Simulation summary

When monoclinic Ca3 Li4 N6 Si2 (C2/m) is calculated with MPB, on r²SCAN with the gap of HSE06, the minimum waveguide pitch (two guides, λ = 532 nm) is 801 nm.
We ran MPB, on r²SCAN with the gap of HSE06 on SrSiN2 (P21/c) and found that its minimum waveguide pitch (two guides, λ = 532 nm) is 857 nm.
We ran MPB, on r²SCAN with the gap of HSE06 on ScAl3N4 (Amm2) and found that its minimum waveguide pitch (two guides, λ = 532 nm) is 768 nm.
When orthorhombic Mg3 Mo1 N4 (Pmn2₁) is calculated with MPB, on r²SCAN with the gap of HSE06, the minimum waveguide pitch (two guides, λ = 532 nm) is 673 nm.